When the gas-phase reaction GeCl3Br → GeCl3 + Br is calculated with ωB97M(2)//PBE0-D3(BJ), the bond dissociation enthalpy at 298 K is 315.9 kJ/mol.
We ran r2SCAN-D4/SMD//B3LYP-D4 on the aqueous oxidation of the Ge-Ge bond of GeH2(GeH3)-GeH3 (a cluster model of germanium) by HOCl (3 further explicit waters, etchant at 1 mol/L, one-step oxidation) (remark: this method missed its lab check; the change with temperature is unreliable; B3LYP-D4 and ωB97M-V disagree, so the saddle may be misplaced; ωB97M-V's barriers for Ge and SiGe are far above those from measured etch rates) and found that its log10 of the Eyring rate per bond in s⁻¹ (80 °C, 1 mol/L of etchant) is -1.8.
We ran ωB97M-V/SMD//B3LYP-D4 on the first transition state in the aqueous cleavage of the Al-N bond of [Al(OH)3-NH2]⁻ (a cluster model of AlN in an alkali) by HCl (3 further explicit waters, etchant at 1 mol/L, its parts already together, a path on which the metal first binds the new group; at this point: Al-Cl forms) and found that its Al-N Wiberg bond order (bond to the leaving group) is 0.40, its intrinsic atomic orbital charge on the central Al is 1.49 e, its intrinsic atomic orbital charge on the leaving N is -0.82 e and its Al-Cl Wiberg bond order (forming bond) is 0.14.
When the Σ13 (320)[001] symmetric tilt grain boundary in L12 Al3Sc is calculated with PBEsol + Landauer transport (remark: the same calculation in r2SCAN missed its lab check on pure metals' clean boundaries; a lower structure may exist), the specific resistance is 2.27 fΩ m², the mean electron reflection probability is 56.7 % and the Landauer conductance per area is 0.2493 ×10¹⁵ S/m².